| crystal | system | functional | remark | gallium 2p3/2 ionisation energy referred to the adsorbate-free surface's vacuum level after calibration against a single measured line [eV] |
|---|---|---|---|---|
| amorphous InGaZnO4 with 6.9 OH per nm² | surface Ga atom (bonded to 3 O, and to N of the adsorbate; 1.0 Å below the adsorbate-free surface's top heavy atom) beside reacted Ta(NMe2)5 (turned into C10H31N5Ta (with H from the slab, on Ga and O)), coverage 0.86 per nm² | PBEsol ΔSCF on r2SCAN+rVV10 geometries | its lab check passed, but had no case like this; one small patch, and a learned potential made the glass; the surface is metastable, as it has a lower form; its calibration, in a metal, may not carry over; other products may be lower | 1121.79 |